Calculated properties

compound & space group & system & functional & remark & result \\
\hline
alpha-alumina & - & niobium replacing aluminum (Nb$_{Al}$), charge state -1, 3 unpaired electrons, free-carrier scattering neglected, defect concentration 1 × 10²⁰ cm⁻³, directionally averaged & PBEsol (partly with r²SCAN force constants) + T-matrix and Boltzmann transport & the same calculation in r2SCAN missed its lab check on dopants that give free carriers; leaves out scattering by the defect's spin or reorientation & lattice thermal conductivity at 300 K with defect scattering from the mass difference only 29.7 W m⁻¹ K⁻¹ \\
4H-SiC & P63mc & interstitial H, 4H polytype, charge -1, no free-carrier scattering, 1e20 defects/cm³, averaged over directions & r²SCAN + T-matrix and Boltzmann transport & this method missed its lab check on dopants that give free carriers; the defect's scattering is probably a little low & lattice thermal conductivity at 300 K with a boundary scattering length of 20 nm 26.7 W m⁻¹ K⁻¹; lattice thermal conductivity at 300 K with a boundary scattering length of 100 nm 62.2 W m⁻¹ K⁻¹; lattice thermal conductivity at 300 K with a boundary scattering length of 1000 nm 132 W m⁻¹ K⁻¹ \\
aluminum nitride (AlN) & - & potassium replacing aluminum (K$_{Al}$), defects of charge -2 at 1×10²⁰ cm⁻³, no scattering by free electrons or holes, mean over crystal directions & HSE06 (partly with r²SCAN force constants) + T-matrix and Boltzmann transport & the same calculation in r2SCAN missed its lab check on dopants that give free carriers; the defect's scattering is probably a little low & lattice thermal conductivity at 300 K with a boundary scattering length of 20 nm 26.4 W m⁻¹ K⁻¹; lattice thermal conductivity at 300 K with a boundary scattering length of 100 nm 50.5 W m⁻¹ K⁻¹; lattice thermal conductivity at 300 K with a boundary scattering length of 1000 nm 76.4 W m⁻¹ K⁻¹ \\
gallium arsenide (GaAs) & - & erbium replacing gallium (Er$_{Ga}$), charge q = 0, n$_{def}$ = 1×10²⁰ cm⁻³ & PBEsol (partly with r²SCAN force constants) + T-matrix and Boltzmann transport & the same calculation in r2SCAN missed its lab check; from a small supercell, whose images affect the defect strongly & lattice thermal conductivity at 300 K with defect scattering from the mass difference only 24.3 W m⁻¹ K⁻¹; κ$_{lat}$ at 300 K with the defect modeled as a pure force-constant perturbation 18.7 W m⁻¹ K⁻¹ \\
β-gallium oxide & C2/m, #12 & sodium replacing gallium (Na$_{Ga}$), q = -2 defect on the Ga(oct) site, excl. free-carrier scattering, directional avg. & r²SCAN + T-matrix and Boltzmann transport & this method missed its lab check on dopants that give free carriers; the defect's scattering is probably a little low & lattice thermal conductivity at 300 K for a defect concentration of 1 × 10¹⁷ cm⁻³ 18.7 W m⁻¹ K⁻¹; lattice thermal conductivity at 300 K for a defect concentration of 1 × 10¹⁸ cm⁻³ 18.7 W m⁻¹ K⁻¹; lattice thermal conductivity κ$_{l}$ (300 K, 1e19 defects/cm³) 18.5 W m⁻¹ K⁻¹; κ$_{ph}$ (T = 300 K, N$_{def}$ = 1 × 10²⁰ cm⁻³) 16.5 W m⁻¹ K⁻¹; 300 K lattice thermal conductivity at a defect density of 1E21 cm-3 10.1 W m⁻¹ K⁻¹ \\
monoclinic hafnium oxide & P2$_{1}$/c, #14 & carbon replacing oxygen (C$_{O}$), 3-fold O site, q = +4, relaxed to an off-site C_i–V_O-like geometry, no phonon–carrier scattering, defect density 1e20 cm⁻³, isotropic average & r²SCAN + T-matrix and Boltzmann transport & this method missed its lab check on dopants that give free carriers; the defect's scattering is probably a little low; the host's anharmonic force constants fit less well than usual & κ$_{lat}$ at 300 K with the defect modeled as a pure force-constant perturbation 8.99 W m⁻¹ K⁻¹ \\
carbon (C) & Fd-3m, #227 & titanium interstitial (Ti$_{i}$), charge q = 0, n$_{def}$ = 1×10²⁰ cm⁻³ & HSE06 (partly with r²SCAN force constants) + T-matrix and Boltzmann transport & the same calculation in r2SCAN missed its lab check; from a small supercell, whose images affect the defect strongly & κ$_{L}$ (300 K, massless defect, IFC perturbation only) 804 W m⁻¹ K⁻¹ \\
bixbyite In2O3 & Ia-3 & interstitial Fe, charge +3, 5 unpaired electrons, no free-carrier scattering, 1e20 defects/cm³ & PBEsol (partly with r²SCAN force constants) + T-matrix and Boltzmann transport & the same calculation in r2SCAN missed its lab check on dopants that give free carriers; the defect's scattering is probably a little low; leaves out scattering by the defect's spin or reorientation; rough, as an atom is too loosely held to be harmonic & κ$_{L}$ (300 K, massless defect, IFC perturbation only) 5.50 W m⁻¹ K⁻¹ \\
indium gallium zinc oxide (ZnInGaO$_{4}$) & R3m, #160 & germanium replacing zinc (Ge$_{Zn}$), modeled as ordered, 1 x 10^20 defects per cm^3 of charge +2, ignoring phonon scattering by free carriers, mean over all directions & r²SCAN + T-matrix and Boltzmann transport & this method missed its lab check on dopants that give free carriers; the defect's scattering is probably a little low; the real, disordered material conducts heat much less well & κ$_{lat}$ at 300 K with the defect modeled as a pure force-constant perturbation 20.9 W m⁻¹ K⁻¹ \\
β-silicon nitride & - & indium replacing silicon (In$_{Si}$), defects of charge -1 at 1×10²⁰ cm⁻³, no scattering by free electrons or holes, mean over crystal directions & r²SCAN + T-matrix and Boltzmann transport & this method missed its lab check on dopants that give free carriers; the defect's scattering is probably a little low; may not be converged in the phonon mesh; this method makes the pure crystal's conductivity far too high & κ$_{lat}$ at 300 K with the defect modeled as a pure force-constant perturbation 99.3 W m⁻¹ K⁻¹ \\
zinc blende Ge$_{0.5}$Si$_{0.5}$ & - & vanadium replacing germanium, ordered approximant, q = -1 defect with 2 unpaired e⁻, 1E20 defects/cc, free-carrier scattering not included & HSE06 (partly with r²SCAN force constants) + T-matrix and Boltzmann transport & the same calculation in r2SCAN missed its lab check on dopants that give free carriers; leaves out scattering by the defect's spin or reorientation; from a small supercell, whose images affect the defect strongly; the real, disordered material conducts heat much less well & lattice thermal conductivity at 300 K with defect scattering from the mass difference only 117 W m⁻¹ K⁻¹; κ$_{lat}$ at 300 K with the defect modeled as a pure force-constant perturbation 54.4 W m⁻¹ K⁻¹ \\
MgO & Fm-3m & Ce on Mg's site, charge +2, no free-carrier scattering & r²SCAN + T-matrix and Boltzmann transport & this method missed its lab check on dopants that give free carriers; the defect's scattering is probably a little low & lattice thermal conductivity at 300 K for a defect concentration of 1 × 10¹⁷ cm⁻³ 53.7 W m⁻¹ K⁻¹; lattice thermal conductivity at 300 K for a defect concentration of 1 × 10¹⁸ cm⁻³ 53.3 W m⁻¹ K⁻¹; lattice thermal conductivity κ$_{l}$ (300 K, 1e19 defects/cm³) 49.7 W m⁻¹ K⁻¹; κ$_{ph}$ (T = 300 K, N$_{def}$ = 1 × 10²⁰ cm⁻³) 34.4 W m⁻¹ K⁻¹; 300 K lattice thermal conductivity at a defect density of 1E21 cm-3 13.4 W m⁻¹ K⁻¹ \\